compound	case	method	remark	result
pristine W(110)	N atom (in C4H12N2Ti; bonded to 2 C and Ti, and to W of the surface) of the adsorbed product of the step Ti(NMe2)3* → Ti(NMe2)2* + NMe2* (earlier: Ti(NMe2)4 dissociates at its bond to NMe2), surface concentration Γ = 0.88 nm⁻²	r²SCAN+rVV10	the product may have lower forms	bond length d(N-C) 1.47 Å; bond length d(N-Ti) 2.08 Å; N–W bond length to the surface 2.17 Å; perpendicular height above the outermost heavy atom of the adsorbate-free substrate 2.3 Å
bare, unpassivated (100) TiN	N atom (in C2H6N; bonded to 2 C, and to Ti of the surface) of the adsorbed product of the step W(NtBu)2(NMe2)2 → W(NtBu)2(NMe2)* + NMe2*, surface concentration Γ = 0.86 nm⁻²	r²SCAN+rVV10	the product may have lower forms	bond length d(N-C) 1.44 Å; N–Ti bond length to the surface 1.97 Å; perpendicular height above the outermost heavy atom of the adsorbate-free substrate 2.1 Å
α-cristobalite SiO2(101) with OSiMe3 and OH coverages of 2.4 and 2.4 nm⁻²	N atom (in a molecule with no bond to the surface; bonded to C and N; accepting an H bond from O) of intact adsorbed 1,2,4-triazole, surface concentration Γ = 0.61 nm⁻²	r²SCAN+rVV10	one of several forms of this termination	bond length d(N-C) 1.32 Å; N–N bond length 1.35 Å; H···A hydrogen-bond length (accepted from O) 1.72 Å; perpendicular height above the outermost heavy atom of the adsorbate-free substrate -1.4 Å
hydroxylated monoclinic HfO2(001), with 7.6 bridging OH per nm²	N atom (bonded to 2 C and Hf; one of 2 alike) of intact adsorbed Hf(NMe2)4, coverage 0.95 per nm²	r²SCAN+rVV10	at best metastable, as a reacted form is lower	bond length d(N-C) 1.45 Å; bond length d(N-Hf) 2.06 Å; perpendicular height above the outermost heavy atom of the adsorbate-free substrate 2.7 Å
InGaZnO4 (amorphous, 6.9 surface OH per nm²)	N atom (bonded to 2 C and Hf, and to Ga of the surface) of intact adsorbed Hf(NEtMe)4, surface concentration Γ = 0.43 nm⁻²	r²SCAN+rVV10	one small patch, and a learned potential made the glass; the surface is metastable, as it has a lower form; at best metastable, as a reacted form is lower	bond length d(N-C) 1.48 Å; bond length d(N-Hf) 2.27 Å; N–Ga bond length to the surface 2.00 Å; perpendicular height above the outermost heavy atom of the adsorbate-free substrate 1.2 Å
pristine Cu(100)	N atom (in C6H18N3Ti; bonded to 2 C and Ti, and to Cu of the surface) of the adsorbed product of the step Ti(NMe2)4 → Ti(NMe2)3* + NMe2*, surface concentration Γ = 0.99 nm⁻²	r²SCAN+rVV10	the product may have lower forms	bond length d(N-C) 1.46 Å; bond length d(N-Ti) 1.99 Å; N–Cu bond length to the surface 2.13 Å; perpendicular height above the outermost heavy atom of the adsorbate-free substrate 2.3 Å